Computed values

crystal  space group  case  theory  remark  log₁₀ D*(Sc) (value or upper bound, 1800 K, 2% Sc vacancies, uMLIP MD) [cm²/s]
rock-salt ScSb  Fm-3m, no. 225  element: Sc, temperature: 1800, vacancies: 2  PET-MAD, by classical dynamics  an upper limit  -8.24